Computed values

| compound | space group | case | method | remark | result |
|---|---|---|---|---|---|
| a shorted capacitor of tetragonal (P4mm) PbTiO3 (001) between Cu(001) electrodes | - | 16 cation planes thick, ending in TiO2 below and PbO above, fcc Cu strained to fit the film, abrupt single-domain model, polarized toward the top interface, reached by spontaneous reversal from the opposite polarity | PBEsol on r²SCAN+rVV10 geometries | the same calculation in HSE06 missed its lab check; the electrode is strained by up to 8.7%; a band edge is near the Fermi level in r2SCAN+rVV10, so carriers may spill into the film | electron injection barrier at the electrode from which the polarization points away 0.76 eV; electron barrier height for polarization directed toward the interface 0.12 eV; depth of the valence-band maximum below the electrode Fermi level (P away from the interface) 0.91 eV; p-type SBH (polarization into the interface) 1.54 eV |
| 4H-carborundum | - | complex of vanadium on the Si site and a vacancy on the Si sublattice, 4H polytype, charge -1, spin 1, on the hexagonal site of Si and the quasi-cubic site of Si, about Cs symmetry, nucleus: C with 3 Si at 1.84 Å, with the most spin | DD-PBE0 on HSE06 geometries | - | isotropic HFCC for ¹³C 61.0 MHz; anisotropic ¹³C HFC A_aniso (A∥ = A_iso + 2A_aniso) 25.5 MHz; spin density integrated over the atom's Voronoi cell 0.580 electrons |
| the aqueous cleavage of the Si-H bond of SiH2(NH2)-H (a cluster model of hydrogen-rich nitride or polysilazane) by OH⁻ | - | 3 further explicit waters, etchant at 1 mol/L, an alternative to the lowest path found, associative path | ωB97M-V/C-PCM//B3LYP-D4 | this method missed its lab check | Gibbs energy of activation at 25 °C taken as the largest increase from the reactants or any preceding minimum 62.8 kJ mol⁻¹ |
| HfO2(-111) (monoclinic, hydroxylated, terminal OH 2.3/nm², bridging OH 2.3/nm²) | - | band of the O-H stretch of OH bonded to Hf (one mode per cell) at the reacting site before the step OH* + MeSO3H → O3SMe* + H2O, 1.3 nm² supercell | r²SCAN+rVV10 | such values missed their lab check in r2SCAN+rVV10 | harmonic frequency 3809 cm^-1; ν_anh (Morse estimate) 3623 cm^-1; harmonic frequency of the deuterated isotopologue (D replacing H) 2772 cm^-1 |
| substitutional N on the O site in amorphous Ga-Zn-O (Ga:Zn = 1:2) | - | EF at CBM, vs. ½N2 and ½O2, original O-site coordination: 1 Ga (1.77 Å) + 2 Zn (1.90, 1.96 Å) | DD-PBE0 | a learned potential made the glass; not checked against measurements, and a related check on crystals missed; one site in one model | charged-state formation energy (q = +1) 6.07 eV; charged-state formation energy (q = -1) 3.37 eV |
| diamond cubic Si | Fd-3m | Bi on Si's site next to C on Si's site, in its lowest form at each charge | r2SCAN meta-GGA | - | lowest principal value of the force dipole tensor at defect charge q = +1, Fermi level at the top of the valence band (positive when it dilates the crystal) -5.0 eV; intermediate principal value of the force dipole tensor (elastic dipole, positive for dilation of the crystal) in the +1 charge state, EF at the valence band top -5.0 eV; most positive principal value of the elastic dipole tensor for charge state +1, Fermi level pinned at the VBM (positive for an expansive defect) -2.3 eV |
| interstitial hydrogen near the HfO2/Ge(001) heterointerface | - | 0.1 Å into the Ge from interface 2, the lower (001) face of Ge against HfO2, bonded to 1 O at charge +1, bonded to 1 O at charge -1 | r2SCAN meta-GGA | one site in one model; one charge is only metastable; includes a wider rearrangement of the stack; the H stays a proton, with its electrons on the stack's own atoms; its depth differs with its charge; the same calculation in HSE06 missed its lab check | trap energy ET − EV for the +1/0 transition, referenced to the Ge valence band 1.90 eV; trap energy ET − EV for the +1/-1 transition, referenced to the Ge valence band 1.05 eV |
| cubic aluminium arsenide | #216 | decohesion between adjacent (111) planes, cleaved between atomic layers 2.46 Å apart, one surface Al-terminated and the other As-terminated | r2SCAN meta-GGA | on a k-mesh that may miss the band edges | theoretical bandgap at a rigid opening displacement of 0.15 Å 1.86 eV; theoretical bandgap at a rigid opening displacement of 0.3 Å 1.74 eV; theoretical bandgap at a rigid opening displacement of 0.45 Å 1.58 eV; theoretical bandgap at a rigid opening displacement of 0.6 Å 1.40 eV; theoretical bandgap at a rigid opening displacement of 0.65 Å 1.33 eV; theoretical bandgap at a rigid opening displacement of 0.8 Å 1.13 eV |